Calculated properties

* α-cristobalite SiO2(101) with 4.9 single silanols per nm², reaction O-Sn(iPr)(NMe2)2* + NH3 → O-Sn(iPr)(NH2)(NMe2)* + HNMe2 (co-reactant's ligand exchange; following O-H* + Sn(iPr)(NMe2)3 → O-Sn(iPr)(NMe2)2* + HNMe2; the grafted Sn is bonded to one O of the surface), 1.63 nm² cell: rev-vdW-DF2//r2SCAN+rVV10 (remark: not checked against measurements) reactant adsorption energy (negative if bound) -0.63 eV, overall reaction energy ΔE (isolated reactants → isolated products) 0.24 eV, final-state energy with the by-product desorbed, referenced to the isolated reactants (best site found) -0.06 eV, energy change on going from infinitely separated reactants to surface-bound products, before any desorb -0.25 eV, ΔE for desorption of the volatile product 0.49 eV
* Si0.5Ge0.5(100)-(2×1):H surface (one H per dimer atom), reaction Si-H* + InMe3 → Si-InMe2* + CH4 (ligand exchange on a hydrogen-ended surface), 1.22 nm² cell: r2SCAN+rVV10 (remark: not checked against measurements; one random arrangement of the alloy) adsorption energy before reaction (negative if bound) -0.53 eV, reaction energy ΔE, separated reactants → separated products -1.26 eV, reaction energy excluding product desorption (separated reactants to adsorbed products) -1.43 eV, energy cost of desorbing the gaseous product from the surface 0.17 eV
* Si(110), with one H on each top Si atom, etch step (*Si)(*SiH)2Si(CH3) + H2O(g) → (*Si)(*SiH)Si(CH3)(OH) + *SiH2 (H2O breaking the Si-Si chain bond), 1.25 nm² cell: RPBE//r2SCAN+rVV10 (remark: not checked against measurements) reactant adsorption energy (negative if bound) 0.03 eV, reaction energy from separated reactants to product 1.36 eV
* Ni(111) clean surface, reaction N2H4 → NH2* + NH2* (dissociative adsorption), 0.83 nm² cell: r2SCAN+rVV10 (remark: not checked against measurements) adsorption energy before reaction (negative if bound) -1.44 eV, reaction energy relative to the separated reactants -3.08 eV
* 5-fold site on the ScF3(100) surface, ligand transfer F* + HCOOH → HCOO* + HF, which hands HCOO to a top Sc atom (originally bonded to 5 F), 1.62 nm² cell: HSE06-D3(BJ)//r2SCAN+rVV10 (remark: not checked against measurements) adsorption energy before reaction (negative if bound) -1.74 eV, E(adsorbed products) − E(separated reactants) -1.36 eV, reaction energy from the separated reactants to the separated products, in the surface's lowest form found -0.73 eV
* β-Si3N4(0001) surface with 6.0 OH groups and 6.0 NH groups per nm², etch step (*N)2SiF2 + HCl(g) → (*N)SiClF2 + *NH (HCl breaking the Si-N back bond; once the site has reacted with 1 HF; the site also has a dative bond to *NH2), 1.50 nm² cell: r2SCAN+rVV10 (remark: not checked against measurements; a proton is already shared or passed in the adsorbed state; other bonds change too; the surface is metastable, as it has a lower form) reactant adsorption energy (negative if bound) -0.67 eV
* (110) MgF2, ligand transfer F* + B(CH3)3 → CH3* + BF(CH3)2, which hands CH3 to a top Mg atom (originally bonded to 5 F), 1.58 nm² cell: HSE06-D3(BJ)//r2SCAN+rVV10 (remark: not checked against measurements) adsorption energy before reaction (negative if bound) -0.80 eV, E(adsorbed products) − E(separated reactants) 1.25 eV, reaction energy from the separated reactants to the separated products, in the surface's lowest form found 1.86 eV
* fluorinated wurtzite ZnO(10-10) with 11.9 F/nm², ligand transfer F* + TaCl5 → Cl* + TaFCl4, which hands Cl to a top Zn atom (originally bonded to 4 F and 1 O), 1.34 nm² cell: HSE06-D3(BJ)//r2SCAN+rVV10 (remark: not checked against measurements; the surface is metastable, as it has a lower form) adsorption energy before reaction (negative if bound) -1.75 eV, overall reaction energy, separated reactants to separated products -0.84 eV, E(adsorbed products) − E(separated reactants) -2.01 eV, desorption energy of the gaseous reaction product 1.17 eV
* hydroxylated α-Al2O3(0001), with 15.3 bridging OH per nm², reaction O-H* + SiI4 → O-SiI3* + HI (first ligand exchange), 1.37 nm² cell: rev-vdW-DF2//r2SCAN+rVV10 (remark: not checked against measurements) reactant adsorption energy (negative if bound) -0.60 eV, overall reaction energy ΔE (isolated reactants → isolated products) -0.33 eV, final-state energy with the by-product desorbed, referenced to the isolated reactants (best site found) -0.60 eV, energy change on going from infinitely separated reactants to surface-bound products, before any desorb -0.76 eV, ΔE for desorption of the volatile product 0.43 eV
* fluorinated β-phase Ga2O3(010) with 11.6 F per square nanometre, ligand transfer F* + BCl3 → Cl* + BFCl2, which hands Cl to a top Ga atom (originally bonded to 3 F and 2 O), 1.37 nm² cell: ωB97M-V//r2SCAN+rVV10 (remark: not checked against measurements; the surface is metastable, as it has a lower form) adsorption energy before reaction (negative if bound) -1.53 eV
* Cu(100) clean surface, reaction WCl5 → WCl4* + Cl* (dissociative adsorption), 1.01 nm² cell: RPBE//r2SCAN+rVV10 (remark: not checked against measurements) adsorption energy before reaction (negative if bound) -0.68 eV, reaction energy relative to the separated reactants -0.60 eV, reaction energy for the lowest-energy site found, from separated reactants to product -0.93 eV
* clean (110) surface of GaAs, reaction AlMe3 → AlMe2* + Me* (dissociative adsorption), 1.35 nm² cell: RPBE//r2SCAN+rVV10 (remark: not checked against measurements) adsorption energy before reaction (negative if bound) -0.01 eV, reaction energy relative to the separated reactants 0.00 eV, reaction energy for the lowest-energy site found, from separated reactants to product -0.26 eV